Li4Fe3CrO8 (C2/m) by r²SCAN+U+V → mean r2SCAN linear-response U 4.72 eV, average metal–ligand intersite Hubbard V from linear response (r2SCAN) 0.77 eV